Computed values

r2SCAN shifted to the HSE06 gap predicts that AuNaSe2 (P2_1/c, No. 14) has a refractive index at 589 nm (along b) of 3.33, a refractive index at 589 nm (at 43° from a) of 3.38 and a refractive index at 589 nm (at 28° from c) of 4.12.

r2SCAN+rVV10 shifted to the HSE06 gap predicts that GdNO5H2 (P2_1, No. 4) has a refractive index at 589 nm (perpendicular to the bc plane) of 1.72, a refractive index at 589 nm (along b) of 1.79 and a refractive index at 589 nm (along c) of 1.87.

r2SCAN+rVV10 shifted to the HSE06 gap predicts that Pt3PdS8 (R-3m, No. 166) has a refractive index at 589 nm (across c) of 4.69 and a refractive index at 589 nm (along c) of 3.46.

r2SCAN+rVV10 shifted to the HSE06 gap gives AuPbF4 (P-1, No. 2) a refractive index at 589 nm (at 44° from a) of 1.83, a refractive index at 589 nm (at 20° from b) of 2.05 and a refractive index at 589 nm (at 36° from c) of 2.74.

r2SCAN shifted to the HSE06 gap gives In5GaS7 (P21/m) a refractive index at 589 nm (at 47° from a) of 3.13, a refractive index at 589 nm (along b) of 3.15 and a refractive index at 589 nm (at 36° from c) of 3.26.

r2SCAN+U shifted to the HSE06 gap gives CeRbF4 (Pnma, No. 62) a refractive index at 589 nm (along a) of 1.51, a refractive index at 589 nm (along b) of 1.52 and a refractive index at 589 nm (along c) of 1.51.

r2SCAN shifted to the HSE06 gap gives Sm2H4S (R-3m) a refractive index at 589 nm (across c) of 3.20 and a refractive index at 589 nm (along c) of 2.62.

r2SCAN shifted to the HSE06 gap gives CsPmSiO4 (P21/m) a refractive index at 589 nm (perpendicular to the ab plane) of 1.72, a refractive index at 589 nm (along b) of 1.72 and a refractive index at 589 nm (along a) of 1.75.

r2SCAN shifted to the HSE06 gap predicts that SbAsO4 (C2/c, No. 15) has a refractive index at 589 nm (along b) of 2.02, a refractive index at 589 nm (at 34° from a) of 2.10 and a refractive index at 589 nm (at 20° from c) of 2.22.

r2SCAN+U shifted to the HSE06 gap predicts that CrFe3Zn2O8 (R-3m, No. 166) has a refractive index at 589 nm (across c) of 2.21 and a refractive index at 589 nm (along c) of 2.23.

r2SCAN shifted to the HSE06 gap predicts that W2AlCuO8 (P2/c, No. 13) has a refractive index at 589 nm (along b) of 3.54, a refractive index at 589 nm (at 14° from a) of 3.88 and a refractive index at 589 nm (at 42° from c) of 4.33.

r2SCAN+rVV10 shifted to the HSE06 gap gives C10H6F3LiN6 (P-1) a refractive index at 589 nm (at 40° from c) of 1.52, a refractive index at 589 nm (at 25° from b) of 1.71 and a refractive index at 589 nm (at 48° from a) of 1.78.

r2SCAN shifted to the HSE06 gap predicts that Ga2Fr2As2O7 (Imm2, No. 44) has a refractive index at 589 nm (along a) of 1.79, a refractive index at 589 nm (along b) of 1.75 and a refractive index at 589 nm (along c) of 1.79.

r2SCAN shifted to the HSE06 gap predicts that Cu2GdLaO2Te2 (P4mm, No. 99) has a refractive index at 589 nm (across c) of 3.15 and a refractive index at 589 nm (along c) of 3.03.

r2SCAN+rVV10 shifted to the HSE06 gap predicts that HgSr2As2 (Cmc2_1, No. 36) has a refractive index at 589 nm (along a) of 3.86, a refractive index at 589 nm (along b) of 3.59 and a refractive index at 589 nm (along c) of 3.65.

r2SCAN+rVV10 shifted to the HSE06 gap gives C20H12ClFO2S (P-1, No. 2) a refractive index at 589 nm (at 35° from a) of 1.73, a refractive index at 589 nm (at 34° from b) of 1.89 and a refractive index at 589 nm (at 45° from c) of 2.32.

r2SCAN shifted to the HSE06 gap gives UY2Na3S6 (C2/m, No. 12) a refractive index at 589 nm (at 32° from b) of 1.93, a refractive index at 589 nm (at 32° from a) of 2.02 and a refractive index at 589 nm (nearly perpendicular to the ab plane) of 2.13.

r2SCAN+rVV10 shifted to the HSE06 gap gives Tl2AgCuCl4 (I-42m) a refractive index at 589 nm (across c) of 2.16 and a refractive index at 589 nm (along c) of 2.31.

r2SCAN+rVV10 shifted to the HSE06 gap predicts that calcium bromide chloride (CaBrCl) (P3m1, No. 156) has a refractive index at 589 nm (across c) of 1.77 and a refractive index at 589 nm (along c) of 1.73.

r2SCAN shifted to the HSE06 gap predicts that In2F3 (C2/m, No. 12) has a refractive index at 589 nm (at 44° from a) of 2.10, a refractive index at 589 nm (along b) of 2.32 and a refractive index at 589 nm (at 21° from c) of 2.33.

r2SCAN+rVV10 shifted to the HSE06 gap gives CaTlSeBr (R3m, No. 160) a refractive index at 589 nm (across c) of 2.41 and a refractive index at 589 nm (along c) of 2.44.

r2SCAN+rVV10 shifted to the HSE06 gap gives CuLaSrTe3 (Cmcm, No. 63) a refractive index at 589 nm (along a) of 3.25, a refractive index at 589 nm (along b) of 3.29 and a refractive index at 589 nm (along c) of 3.31.

r2SCAN+rVV10 shifted to the HSE06 gap gives C10H13Cl3N4Ni (Cc) a refractive index at 589 nm (at 6° from a) of 1.61, a refractive index at 589 nm (nearly perpendicular to the ab plane) of 1.82 and a refractive index at 589 nm (along b) of 1.92.

r2SCAN+U shifted to the HSE06 gap predicts that UK3Ge2O8 (P-3m1, No. 164) has a refractive index at 589 nm (across c) of 1.81 and a refractive index at 589 nm (along c) of 1.86.

r2SCAN+rVV10 shifted to the HSE06 gap gives RbInPaCl6 (P-31c) a refractive index at 589 nm (across c) of 1.76 and a refractive index at 589 nm (along c) of 1.72.

r2SCAN shifted to the HSE06 gap with spin–orbit coupling gives arsenopyrite-type rhodium diantimonide a refractive index at 589 nm (at 46° from a) of 4.79, a refractive index at 589 nm (along b) of 5.18 and a refractive index at 589 nm (at 19° from c) of 5.28.

r2SCAN+rVV10 shifted to the HSE06 gap predicts that OsKBr6 (R-3m, No. 166) has a refractive index at 589 nm (across c) of 2.41 and a refractive index at 589 nm (along c) of 2.83.

r2SCAN+rVV10 shifted to the HSE06 gap predicts that La2GeBr2 (P-3m1) has a refractive index at 589 nm (across c) of 2.43 and a refractive index at 589 nm (along c) of 3.28.

r2SCAN+U shifted to the HSE06 gap predicts that Fe2O9S2 (C2/m, No. 12) has a refractive index at 589 nm (along b) of 1.86, a refractive index at 589 nm (at 13° from c) of 1.88 and a refractive index at 589 nm (at 54° from a) of 1.92.

r2SCAN+U shifted to the HSE06 gap predicts that SrUVO6 (P312) has a refractive index at 589 nm (across c) of 2.29 and a refractive index at 589 nm (along c) of 1.97.

r2SCAN+U shifted to the HSE06 gap predicts that MnFe3P4O16 (Pc, No. 7) has a refractive index at 589 nm (at 31° from c) of 1.87, a refractive index at 589 nm (at 20° from a) of 1.88 and a refractive index at 589 nm (along b) of 1.93.

r2SCAN shifted to the HSE06 gap predicts that Gd2H4Se (R-3m, No. 166) has a refractive index at 589 nm (across c) of 2.91 and a refractive index at 589 nm (along c) of 2.74.